First-principles data

Formula  Symmetry  System  Theory  M_tot per cell [Bohr magnetons]  Largest local spin magnetic moment μ_spin [Bohr magnetons]
scheelite-type yttrium orthovanadate  -  Ce_Y, 12.5% Ce substitution  DFT (PBEsol)  0.999  0.677
HPbSeBr  C2/m  Te substituting for Br, 1 in 6  rVV10  0.914  0.312
RuI3  P63/mcm  Co substituting for Ru, 1 in 6  hybrid DFT (HSE06)  0.997  0.836
wolframite-type scandium niobate  P2/c  Na_Nb, 1 out of 4  DFT (r2SCAN)  4  0.803